Calculations on K1 Li2 Sb1 (space group #59) with r2SCAN+rVV10 yield a B$_0$ of 18 GPa.
Calculations on Sr3Ga2O6 (space group P-1) with r2SCAN yield a mean atomic volume of 16.0 Å3/atom.
With r2SCAN, we obtain for Fe1 Mn6 N2 Zn1 (space group #123) a magnetic anisotropy field μ₀H_K calculated self-consistently with r²SCAN of -0.8 T, a dimensionless magnetic hardness calculated self-consistently with r²SCAN of 0.00, an upper bound on (BH)_max from self-consistent r2SCAN of 0 kJ/m³ and a magnetization μ_0M (r2SCAN) of 1.59 T.
With r2SCAN, we obtain for NbRh6Be5 (space group Immm) a net magnetic moment μ of 0.00 μB/atom.